Relaxed structures from a DFT study of interstitial C near the interface of SiO2 on the polar faces of 4H-SiC (model 3)

They can include metastable forms and reference structures, such as a clean host or a free molecule. Learned potentials proposed many of the starting structures, and made any amorphous part.

A periodic cell (C92H8O62Si119, net moment 2 μB), relaxed in r2SCAN:
281
Lattice="11.0972 0 0 -0.4268 11.089 0 -0.2774 0.1456 26.3739" pbc="T T T"
C 4.155 4.471 0.582
C 1.208 5.165 0.63
C 3.288 7.465 0.573
C 0.054 0.043 0.717
C 8.047 0.773 0.659
C 5.049 1.505 0.684
C 1.984 2.156 0.728
C 10.147 2.997 0.709
C 7.155 3.748 0.658
C 9.308 5.946 0.732
C 6.318 6.691 0.726
C 0.35 8.161 0.722
C 5.522 9.629 0.663
C 8.518 8.971 0.787
C 2.43 10.389 0.821
Si 3.738 2.731 1.216
Si 2.893 5.709 1.228
Si -0.051 6.401 1.212
Si 9.787 1.251 1.258
Si 6.755 2.013 1.295
Si 0.755 3.47 1.296
Si 8.867 4.231 1.3
Si 5.872 4.964 1.288
Si 8.034 7.187 1.29
Si 5.023 7.925 1.284
Si 2.037 8.637 1.349
Si 4.202 10.866 1.268
Si 10.243 9.437 1.356
Si 7.186 10.17 1.359
Si 1.639 0.519 1.602
C 3.743 2.739 3.149
C 2.92 5.698 3.142
C -0.004 6.368 3.064
C 9.741 1.264 3.184
C 6.741 2.013 3.187
C 0.778 3.462 3.192
C 8.873 4.233 3.198
C 5.887 4.97 3.182
C 8.03 7.21 3.18
C 5.019 7.928 3.182
C 2.04 8.644 3.242
C 10.179 9.408 3.237
C 7.17 10.156 3.236
C 4.176 10.872 3.187
C 1.622 0.511 3.396
Si 9.821 7.6 3.627
Si 6.304 0.293 3.84
Si 8.452 2.509 3.824
Si 5.454 3.248 3.807
Si 2.481 3.977 3.804
Si 10.604 4.704 3.803
Si 7.604 5.486 3.826
Si 4.606 6.199 3.811
Si 1.641 6.904 3.815
Si 6.731 8.426 3.839
Si 3.74 9.154 3.847
Si 3.349 1.029 3.872
Si 0.326 1.768 3.886
Si 0.752 9.853 3.937
Si 8.884 10.642 3.864
C 10.111 7.315 5.358
C 6.276 0.317 5.736
C 8.423 2.566 5.726
C 5.447 3.263 5.712
C 2.483 3.979 5.717
C 10.622 4.639 5.718
C 7.591 5.525 5.738
C 4.615 6.209 5.716
C 1.711 6.904 5.727
C 6.597 8.477 5.736
C 3.683 9.183 5.746
C 3.321 1.04 5.764
C 0.328 1.758 5.773
C 0.711 9.885 5.823
C 8.815 10.771 5.759
C 9.284 8.119 6.085
Si 6.721 2.038 6.346
Si 8.88 4.281 6.346
Si 5.879 4.986 6.348
Si 1.608 0.539 6.404
Si 9.694 1.36 6.382
Si 3.751 2.764 6.362
Si 0.79 3.458 6.375
Si 2.943 5.689 6.365
Si 0.08 6.293 6.352
Si 4.939 7.95 6.369
Si 2.003 8.651 6.4
Si 7.122 10.182 6.367
Si 4.154 10.894 6.379
Si 7.781 7.254 6.475
Si 10.081 9.643 6.526
C 6.715 2.031 8.233
C 3.731 2.774 8.249
C 8.867 4.268 8.232
C 5.852 4.991 8.241
C -0.104 6.486 8.237
C 1.597 0.564 8.305
C 9.708 1.311 8.267
C 0.762 3.515 8.271
C 2.88 5.722 8.264
C 7.943 7.21 8.332
C 4.979 7.939 8.267
C 2.015 8.678 8.293
C 7.141 10.155 8.261
C 4.149 10.896 8.265
C 10.13 9.491 8.386
Si 7.149 3.765 8.839
Si 8 0.799 8.869
Si 4.998 1.541 8.875
Si 2.04 2.289 8.925
Si 10.139 3.027 8.881
Si 4.145 4.488 8.894
Si 1.173 5.244 8.91
Si 9.277 5.997 8.871
Si 6.257 6.713 8.918
Si 3.283 7.443 8.928
Si 0.31 8.216 8.936
Si 5.427 9.664 8.891
Si 2.444 10.407 8.921
Si 10.984 0.109 8.983
Si 8.417 8.938 8.952
C 7.991 0.783 10.745
C 7.149 3.769 10.706
C 4.983 1.544 10.762
C 2.035 2.3 10.836
C 10.135 3.013 10.762
C 4.132 4.496 10.79
C 1.16 5.255 10.812
C 9.304 6.002 10.765
C 6.283 6.722 10.784
C 3.277 7.443 10.84
C 5.426 9.659 10.779
C 2.438 10.416 10.819
C 10.972 0.097 10.88
C 0.316 8.222 10.866
C 8.434 8.923 10.858
Si 6.709 2.035 11.294
Si 8.866 4.266 11.318
Si 5.856 4.991 11.329
Si 9.65 1.316 11.448
Si 0.727 3.529 11.42
Si 8.003 7.172 11.45
Si 4.998 7.932 11.413
Si 7.135 10.154 11.405
Si 4.156 10.902 11.402
Si 1.598 0.576 11.461
Si 3.75 2.788 11.479
Si 2.856 5.712 11.482
Si -0.103 6.493 11.469
Si 2.029 8.708 11.5
Si 10.133 9.456 11.529
C 6.702 2.014 13.106
C 8.889 4.273 13.141
C 5.84 4.998 13.144
C 1.597 0.606 13.342
C 0.696 3.534 13.302
C 5.008 7.899 13.284
C 7.122 10.128 13.279
C 4.175 10.899 13.287
C 9.596 1.32 13.372
C 2.85 5.691 13.444
C -0.077 6.503 13.392
C 8.011 7.126 13.379
C 2.063 8.738 13.439
C 3.779 2.796 13.462
C 10.14 9.477 13.493
Si 6.307 0.351 13.787
Si 3.349 1.041 13.935
Si 0.226 1.812 13.858
Si 8.269 2.673 13.875
Si 5.634 3.315 13.91
Si 10.499 4.775 13.895
Si 7.522 5.282 13.898
Si 4.616 6.155 13.878
Si 6.722 8.369 13.861
Si 1.636 7.011 14.045
Si 9.701 7.699 14.03
Si 3.836 9.179 13.98
Si 8.762 10.678 14.014
Si 2.375 3.929 14.054
Si 0.792 10.009 14.083
C 7.154 3.744 15.126
O 6.429 0.572 15.404
O 0.082 1.88 15.471
O 10.197 4.836 15.527
O 4.835 5.955 15.49
H 9.691 7.663 15.513
O 6.683 8.268 15.488
O 3.415 0.861 15.558
O 4.204 9.164 15.614
O 8.441 10.688 15.649
O 2.039 3.651 15.689
O 1.768 7.207 15.683
O 1.003 10.257 15.73
H 7.165 3.737 16.211
Si 1.005 2.659 16.538
Si 5.526 8.761 16.512
Si 7.092 11.115 16.467
Si 2.391 0.18 16.609
Si 10.499 4.891 17.112
Si 4.696 6.056 17.087
Si 1.855 6.762 17.237
O 6.279 9.966 17.297
O 1.697 1.458 17.355
O 7.902 1.215 17.471
O -0.006 3.441 17.529
O 0.572 5.888 17.507
O 3.162 5.868 17.503
O 5.185 7.547 17.524
O 5.508 4.874 17.805
O 2.721 10.535 17.819
O 9.308 5.499 18.031
O 1.827 7.86 18.423
Si 7.605 1.679 18.968
O 7.045 3.193 19.017
Si 5.726 4.108 19.21
O 10.509 7.649 19.436
Si 2.588 10.528 19.433
Si 9.629 6.268 19.453
O 4.474 3.169 19.624
O 6.534 0.691 19.695
Si 0.912 8.22 19.725
O 9.003 1.616 19.784
O 1.163 9.83 19.849
O 3.843 9.612 19.917
O 8.183 6.67 20.031
O 3.078 0.933 20.069
O 10.435 5.162 20.344
O 5.974 5.222 20.352
O 5.893 7.877 20.513
Si 3.857 2.179 20.761
Si 6.773 6.553 20.799
Si 4.786 8.936 21.043
O 1.364 7.616 21.171
Si 6.288 0.605 21.308
Si 9.065 1.691 21.392
O 5.038 1.554 21.681
O 2.921 3.045 21.744
O 9.426 3.187 21.838
Si 10.368 4.495 21.814
O 5.585 10.164 21.758
O 10.142 0.656 21.993
O 7.618 1.232 21.988
O 3.822 8.126 22.046
O 2.809 5.693 22.084
Si 2.478 7.269 22.294
O 0.703 4.147 22.45
O 7.101 6.385 22.38
Si 2.307 4.25 22.619
O 9.652 5.58 22.751
O 8.748 9.63 23.233
Si 8.266 5.994 23.421
Si 9.517 11.047 23.43
O 2.024 7.585 23.855
O -0.108 11 24.095
O 2.731 4.174 24.196
O 8.673 7.274 24.302
Si 8.061 8.737 24.397
O 9.05 0.822 24.453
O 7.802 4.887 24.475
O 6.455 8.605 24.496
O 5.31 4.13 24.579
O 7.156 2.412 24.652
O 4.092 6.394 24.74
O 3.969 9.102 24.677
O 5.976 11.09 24.654
Si 3.181 7.718 25.041
Si 3.945 4.808 25.09
Si 7.611 0.975 25.18
Si 6.783 3.863 25.178
Si 5.397 9.662 25.179
Si 0.845 0.38 25.54
O 1.394 1.95 25.677
O 8.532 9.45 25.763
O 1.767 10.535 25.769
H 0.955 5.227 25.908
H 4.78 1.632 25.958
H 9.892 3.168 25.984
H 9.006 6.078 26.019
H 6.037 6.832 26.005
H 0.096 8.378 26

A periodic cell (C92H8O62Si119, charge -1, net moment 1 μB), relaxed in r2SCAN:
281
Lattice="11.0972 0 0 -0.4268 11.089 0 -0.2774 0.1456 26.3739" pbc="T T T"
C 4.144 4.475 0.588
C 1.192 5.174 0.645
C 3.28 7.468 0.578
C 0.044 0.042 0.724
C 8.04 0.774 0.667
C 5.042 1.507 0.691
C 1.974 2.161 0.736
C 10.139 2.998 0.716
C 7.149 3.752 0.666
C 9.303 5.949 0.738
C 6.311 6.694 0.729
C 0.344 8.163 0.726
C 5.518 9.63 0.669
C 8.516 8.972 0.801
C 2.423 10.391 0.828
Si 3.728 2.733 1.225
Si 2.877 5.713 1.241
Si 9.781 1.252 1.273
Si 6.749 2.015 1.306
Si 0.745 3.478 1.31
Si 8.865 4.237 1.312
Si 5.864 4.97 1.296
Si -0.066 6.416 1.251
Si 8.032 7.185 1.308
Si 5.017 7.926 1.296
Si 4.195 10.868 1.278
Si 2.026 8.638 1.359
Si 10.243 9.429 1.381
Si 7.184 10.169 1.375
Si 1.63 0.522 1.61
C -0.037 6.405 3.091
C 9.732 1.263 3.192
C 6.736 2.016 3.193
C 3.735 2.742 3.153
C 0.766 3.473 3.202
C 8.87 4.237 3.206
C 5.873 4.971 3.185
C 2.905 5.704 3.151
C 8.002 7.2 3.179
C 5.009 7.933 3.187
C 2.034 8.646 3.247
C 10.185 9.406 3.245
C 7.166 10.156 3.245
C 4.17 10.874 3.192
C 1.616 0.518 3.401
Si 6.301 0.294 3.845
Si 8.451 2.514 3.829
Si 5.446 3.252 3.809
Si 2.47 3.982 3.808
Si 10.597 4.737 3.821
Si 7.596 5.489 3.826
Si 4.594 6.206 3.815
Si 1.609 6.909 3.825
Si 9.739 7.636 3.784
Si 3.341 1.032 3.875
Si 0.314 1.774 3.891
Si 6.733 8.427 3.861
Si 3.73 9.153 3.851
Si 0.745 9.854 3.935
Si 8.882 10.624 3.892
C 10.054 7.192 5.478
C 6.263 0.327 5.739
C 8.415 2.589 5.731
C 5.442 3.271 5.715
C 2.481 3.979 5.722
C 10.633 4.625 5.736
C 7.583 5.544 5.731
C 4.604 6.213 5.72
C 1.698 6.902 5.741
C 9.166 8.26 5.706
C 6.536 8.498 5.745
C 3.31 1.041 5.767
C 0.324 1.755 5.779
C 3.657 9.188 5.75
C 0.69 9.88 5.819
C 8.789 10.823 5.773
Si 6.718 2.046 6.342
Si 8.879 4.303 6.339
Si 5.883 5 6.339
Si 1.594 0.525 6.397
Si 9.684 1.381 6.386
Si 3.748 2.765 6.36
Si 0.792 3.449 6.377
Si 2.937 5.69 6.364
Si 0.085 6.274 6.418
Si 7.819 7.32 6.39
Si 4.913 7.957 6.371
Si 1.98 8.65 6.396
Si 7.112 10.188 6.363
Si 4.144 10.896 6.375
Si 10.024 9.611 6.464
C 6.717 2.031 8.233
C 8.874 4.268 8.233
C 5.861 4.992 8.237
C 1.599 0.554 8.302
C 9.711 1.312 8.273
C 3.735 2.771 8.252
C 0.771 3.506 8.28
C 2.888 5.716 8.27
C -0.075 6.463 8.294
C 7.984 7.217 8.27
C 4.979 7.937 8.271
C 2.017 8.672 8.296
C 10.132 9.459 8.343
C 7.139 10.157 8.262
C 4.15 10.895 8.265
Si 7.158 3.766 8.831
Si 8.003 0.797 8.863
Si 5.002 1.538 8.87
Si 2.044 2.279 8.921
Si 10.146 3.024 8.88
Si 4.156 4.487 8.889
Si 1.191 5.229 8.931
Si 9.29 5.996 8.861
Si 6.287 6.718 8.88
Si 3.288 7.437 8.926
Si 0.315 8.206 8.932
Si 8.426 8.932 8.919
Si 5.43 9.662 8.884
Si 2.446 10.4 8.914
Si 10.983 0.086 8.953
C 7.997 0.781 10.743
C 7.158 3.765 10.703
C 4.99 1.539 10.761
C 2.042 2.292 10.838
C 10.144 3.01 10.766
C 4.142 4.492 10.79
C 1.175 5.242 10.83
C 9.31 5.998 10.763
C 6.301 6.723 10.761
C 3.284 7.436 10.843
C 8.441 8.918 10.844
C 5.432 9.656 10.777
C 2.445 10.409 10.818
C 10.976 0.085 10.864
C 0.323 8.218 10.867
Si 6.717 2.032 11.287
Si 8.875 4.263 11.312
Si 5.868 4.992 11.314
Si 9.659 1.309 11.436
Si 0.736 3.52 11.423
Si 8.013 7.171 11.436
Si 5.009 7.927 11.398
Si 7.144 10.149 11.392
Si 4.162 10.897 11.395
Si 1.601 0.566 11.451
Si 3.757 2.784 11.472
Si 2.868 5.705 11.484
Si -0.095 6.487 11.463
Si 2.036 8.702 11.496
Si 10.138 9.449 11.516
C 6.709 2.011 13.102
C 8.899 4.27 13.14
C 5.85 4.998 13.134
C 1.602 0.599 13.337
C 0.704 3.526 13.308
C 5.019 7.894 13.276
C 7.13 10.124 13.273
C 4.182 10.894 13.284
C 9.604 1.314 13.367
C -0.07 6.498 13.391
C 8.019 7.124 13.372
C 2.071 8.732 13.44
C 3.787 2.792 13.461
C 2.86 5.686 13.451
C 10.146 9.473 13.489
Si 6.315 0.347 13.779
Si 3.355 1.035 13.928
Si 0.233 1.804 13.854
Si 8.277 2.669 13.868
Si 5.642 3.313 13.901
Si 10.508 4.771 13.892
Si 7.53 5.28 13.89
Si 4.627 6.152 13.871
Si 6.732 8.366 13.852
Si 1.643 7.005 14.043
Si 9.708 7.695 14.023
Si 3.845 9.173 13.972
Si 8.769 10.674 14.006
Si 2.384 3.924 14.054
Si 0.798 10.003 14.077
C 7.16 3.742 15.12
O 6.433 0.567 15.399
O 0.089 1.867 15.47
O 10.211 4.834 15.528
O 4.851 5.955 15.486
H 9.695 7.659 15.507
O 6.694 8.267 15.481
O 3.419 0.855 15.554
O 4.212 9.155 15.61
O 8.447 10.687 15.645
O 2.046 3.644 15.694
O 1.765 7.199 15.685
O 1.007 10.25 15.728
H 7.169 3.735 16.205
Si 1.011 2.65 16.534
Si 5.537 8.757 16.503
Si 7.098 11.113 16.459
Si 2.396 0.173 16.603
Si 10.511 4.884 17.111
Si 4.709 6.055 17.08
Si 1.862 6.755 17.237
O 6.287 9.963 17.292
O 1.702 1.45 17.355
O 7.903 1.211 17.471
O -0.004 3.429 17.528
O 0.59 5.869 17.521
O 3.176 5.87 17.502
O 5.202 7.544 17.52
O 5.517 4.87 17.802
O 2.727 10.53 17.815
O 9.319 5.495 18.029
O 1.831 7.855 18.423
Si 7.606 1.671 18.968
O 7.049 3.187 19.019
Si 5.73 4.105 19.207
O 10.513 7.646 19.434
Si 2.591 10.525 19.428
Si 9.633 6.264 19.452
O 4.476 3.167 19.619
O 6.53 0.687 19.694
Si 0.917 8.216 19.725
O 9.002 1.605 19.786
O 1.165 9.828 19.842
O 3.844 9.61 19.917
O 8.184 6.666 20.023
O 3.078 0.932 20.063
O 5.976 5.22 20.348
O 10.437 5.161 20.347
O 5.896 7.875 20.511
Si 3.854 2.179 20.758
Si 6.776 6.551 20.798
Si 4.787 8.932 21.044
O 1.367 7.619 21.172
Si 6.284 0.604 21.308
Si 9.063 1.685 21.395
O 5.032 1.55 21.678
O 2.918 3.048 21.734
O 9.426 3.185 21.83
Si 10.367 4.492 21.819
O 5.585 10.162 21.754
O 10.134 0.649 22
O 7.61 1.238 21.984
O 3.824 8.119 22.042
O 2.8 5.692 22.083
Si 2.477 7.269 22.303
O 0.702 4.141 22.449
O 7.104 6.378 22.375
Si 2.307 4.248 22.624
O 9.649 5.577 22.752
O 8.741 9.629 23.24
Si 8.262 5.99 23.428
Si 9.508 11.046 23.445
O 2.019 7.593 23.855
O -0.116 11.007 24.102
O 2.733 4.167 24.194
O 8.667 7.275 24.297
Si 8.053 8.737 24.409
O 9.034 0.829 24.45
O 7.798 4.877 24.47
O 6.446 8.604 24.492
O 5.306 4.14 24.585
O 7.139 2.409 24.658
O 4.074 6.393 24.736
O 3.965 9.1 24.678
O 5.971 11.086 24.657
Si 3.939 4.81 25.103
Si 3.173 7.721 25.055
Si 7.601 0.975 25.195
Si 6.776 3.863 25.192
Si 5.391 9.66 25.192
Si 0.834 0.381 25.555
O 1.384 1.952 25.681
O 8.52 9.451 25.77
O 1.759 10.537 25.773
H 0.93 5.244 25.923
H 4.773 1.634 25.966
H 9.888 3.17 25.991
H 9.016 6.08 26.025
H 6.027 6.835 26.009
H 0.087 8.373 26.004

A periodic cell (C92H8O62Si119, charge -2), relaxed in r2SCAN:
281
Lattice="11.0972 0 0 -0.4268 11.089 0 -0.2774 0.1456 26.3739" pbc="T T T"
C 4.136 4.491 0.567
C 3.27 7.486 0.572
C 0.039 0.053 0.742
C 8.034 0.788 0.666
C 5.035 1.528 0.681
C 1.96 2.19 0.741
C 10.133 3.014 0.724
C 7.143 3.767 0.659
C 1.154 5.219 0.708
C 6.309 6.713 0.748
C 5.51 9.642 0.67
C 9.292 5.971 0.771
C 0.333 8.175 0.778
C 8.513 8.986 0.821
C 2.419 10.417 0.816
Si 3.721 2.756 1.224
Si 2.866 5.727 1.248
Si 9.777 1.267 1.278
Si 6.74 2.032 1.304
Si 0.731 3.508 1.335
Si 8.855 4.249 1.32
Si 5.853 4.983 1.298
Si 8.027 7.204 1.348
Si 5.003 7.937 1.308
Si 4.189 10.89 1.279
Si -0.104 6.451 1.359
Si 2.027 8.671 1.369
Si 10.236 9.442 1.421
Si 7.175 10.182 1.374
Si 1.632 0.549 1.617
C 3.731 2.765 3.148
C 2.887 5.717 3.119
C 9.733 1.279 3.196
C 6.735 2.027 3.187
C 0.751 3.508 3.224
C 8.859 4.24 3.207
C 5.864 4.981 3.177
C -0.091 6.448 3.218
C 8.013 7.221 3.223
C 4.996 7.94 3.196
C 2.045 8.713 3.222
C 7.163 10.165 3.238
C 4.177 10.9 3.183
C 10.178 9.426 3.291
C 1.615 0.56 3.399
Si 6.301 0.305 3.841
Si 8.445 2.517 3.829
Si 5.443 3.262 3.807
Si 2.47 4.022 3.81
Si 7.58 5.479 3.829
Si 4.561 6.208 3.836
Si 6.707 8.428 3.849
Si 3.346 1.055 3.874
Si 0.32 1.81 3.902
Si 10.577 4.76 3.851
Si 1.635 7.014 3.919
Si 9.743 7.687 3.903
Si 3.729 9.178 3.868
Si 8.882 10.652 3.876
Si 0.771 9.888 3.97
C 2.352 6.97 5.614
C 0.917 7.412 5.638
C 6.315 0.32 5.736
C 8.439 2.522 5.731
C 5.462 3.247 5.714
C 2.492 3.966 5.727
C 7.617 5.466 5.731
C 4.74 6.16 5.726
C 6.647 8.451 5.74
C 3.744 9.268 5.743
C 3.34 1.063 5.762
C 0.311 1.85 5.781
C 10.565 4.755 5.755
C 9.528 7.753 5.779
C 0.743 10.045 5.822
C 8.858 10.67 5.764
Si 6.737 2.025 6.341
Si 8.881 4.24 6.349
Si 5.941 4.954 6.345
Si 4.936 7.939 6.339
Si 1.604 0.625 6.392
Si 9.717 1.299 6.369
Si 3.759 2.761 6.357
Si 0.769 3.559 6.373
Si 3.076 5.622 6.395
Si 10.767 6.512 6.418
Si 7.904 7.226 6.366
Si 2.005 8.687 6.354
Si 10.153 9.428 6.388
Si 7.146 10.153 6.354
Si 4.184 10.926 6.365
C 6.723 2.014 8.236
C 8.866 4.24 8.245
C 5.872 4.967 8.248
C 4.989 7.926 8.249
C 1.605 0.571 8.3
C 9.715 1.281 8.257
C 3.742 2.763 8.255
C 0.762 3.515 8.273
C 2.897 5.688 8.289
C -0.133 6.459 8.305
C 7.981 7.197 8.264
C 2.021 8.665 8.275
C 10.135 9.421 8.296
C 7.148 10.137 8.254
C 4.161 10.895 8.262
Si 7.158 3.742 8.841
Si 10.99 0.055 8.912
Si 8.007 0.775 8.852
Si 5.004 1.528 8.867
Si 2.043 2.287 8.912
Si 10.148 3.003 8.867
Si 4.161 4.47 8.901
Si 1.173 5.238 8.89
Si 9.27 5.971 8.895
Si 6.283 6.706 8.864
Si 3.287 7.43 8.879
Si 0.321 8.191 8.905
Si 8.434 8.91 8.903
Si 5.431 9.647 8.865
Si 2.448 10.39 8.885
C 7.998 0.763 10.736
C 7.158 3.745 10.713
C 10.977 0.061 10.839
C 4.991 1.528 10.762
C 2.042 2.288 10.833
C 10.145 2.989 10.758
C 4.147 4.477 10.8
C 1.167 5.239 10.81
C 9.296 5.975 10.785
C 6.3 6.707 10.755
C 3.286 7.426 10.823
C 8.445 8.899 10.834
C 5.434 9.642 10.765
C 2.446 10.399 10.801
C 0.324 8.204 10.857
Si 6.717 2.013 11.284
Si 8.873 4.239 11.316
Si 5.87 4.978 11.313
Si 1.602 0.553 11.426
Si 9.663 1.287 11.417
Si 0.736 3.515 11.406
Si 8.007 7.155 11.434
Si 5.006 7.913 11.38
Si 7.145 10.131 11.378
Si 4.161 10.882 11.378
Si 3.757 2.771 11.467
Si 2.864 5.699 11.46
Si -0.097 6.477 11.451
Si 2.038 8.688 11.473
Si 10.142 9.431 11.499
C 6.711 1.994 13.102
C 8.901 4.25 13.145
C 5.853 4.984 13.136
C 1.601 0.585 13.322
C 0.705 3.517 13.298
C 5.018 7.882 13.267
C 7.131 10.108 13.264
C 4.181 10.879 13.274
C 9.608 1.296 13.355
C 2.859 5.675 13.441
C -0.07 6.486 13.386
C 8.018 7.11 13.373
C 2.071 8.719 13.429
C 3.787 2.778 13.459
C 10.146 9.458 13.48
Si 6.314 0.33 13.769
Si 0.235 1.792 13.838
Si 6.73 8.352 13.843
Si 3.354 1.021 13.914
Si 8.28 2.649 13.864
Si 5.642 3.297 13.896
Si 10.511 4.759 13.883
Si 7.532 5.265 13.889
Si 4.625 6.14 13.859
Si 2.385 3.914 14.041
Si 1.642 6.993 14.03
Si 9.708 7.683 14.014
Si 3.843 9.159 13.958
Si 8.771 10.658 13.993
Si 0.798 9.989 14.06
C 7.16 3.723 15.12
O 6.429 0.546 15.394
O 3.416 0.844 15.543
O 0.089 1.858 15.457
O 10.219 4.827 15.525
O 4.843 5.95 15.48
H 9.697 7.65 15.5
O 6.691 8.258 15.476
O 4.208 9.143 15.603
O 8.448 10.675 15.637
O 2.045 3.636 15.687
O 1.762 7.183 15.68
O 1.005 10.238 15.718
H 7.168 3.715 16.206
Si 7.098 11.097 16.449
Si 1.011 2.64 16.52
Si 5.533 8.749 16.493
Si 2.392 0.161 16.588
Si 10.515 4.874 17.105
Si 4.706 6.05 17.071
Si 1.861 6.745 17.229
O 1.699 1.438 17.344
O 6.287 9.951 17.289
O 7.904 1.194 17.466
O -0.002 3.417 17.521
O 0.592 5.858 17.529
O 3.176 5.864 17.505
O 5.199 7.537 17.516
O 5.517 4.866 17.795
O 2.727 10.524 17.804
O 9.321 5.486 18.025
O 1.83 7.849 18.415
Si 7.606 1.664 18.959
O 7.05 3.181 19.006
Si 5.734 4.101 19.197
Si 9.637 6.257 19.445
O 10.513 7.643 19.428
Si 2.593 10.522 19.415
O 4.48 3.161 19.61
O 6.526 0.686 19.688
Si 0.918 8.212 19.718
O 8.999 1.601 19.783
O 1.167 9.825 19.832
O 3.848 9.61 19.909
O 8.188 6.66 20.018
O 3.075 0.93 20.05
O 5.981 5.214 20.34
O 10.443 5.157 20.34
O 5.899 7.869 20.51
Si 3.851 2.177 20.748
Si 6.78 6.544 20.796
Si 4.789 8.929 21.037
O 1.366 7.622 21.166
Si 6.28 0.604 21.303
Si 9.057 1.687 21.394
O 5.023 1.544 21.671
O 2.915 3.054 21.718
O 5.589 10.16 21.744
O 9.425 3.188 21.822
Si 10.37 4.494 21.815
O 10.121 0.647 22.001
O 7.6 1.249 21.977
O 3.822 8.119 22.03
O 2.793 5.697 22.073
Si 2.474 7.273 22.304
O 0.704 4.137 22.444
O 7.108 6.367 22.371
Si 2.309 4.251 22.619
O 9.655 5.587 22.738
O 8.74 9.634 23.255
Si 8.269 5.988 23.429
Si 9.498 11.055 23.456
O 2.014 7.607 23.849
O -0.128 11.033 24.11
O 2.745 4.169 24.182
O 8.665 7.277 24.292
O 9.016 0.844 24.446
Si 8.053 8.739 24.427
O 7.826 4.864 24.463
O 6.448 8.61 24.503
O 5.32 4.183 24.562
O 7.112 2.415 24.651
O 4.065 6.41 24.72
O 3.965 9.109 24.665
O 5.968 11.089 24.652
Si 3.944 4.828 25.097
Si 3.167 7.736 25.06
Si 7.585 0.988 25.199
Si 6.775 3.875 25.191
Si 5.385 9.666 25.199
Si 0.822 0.405 25.568
O 1.349 1.984 25.686
O 8.533 9.44 25.786
O 1.757 10.576 25.759
H 4.767 1.658 25.957
H 9.893 3.183 26
H 0.813 5.348 25.984
H 6.045 6.86 26.027
H 9.032 6.126 26.058
H 0.044 8.344 26.055
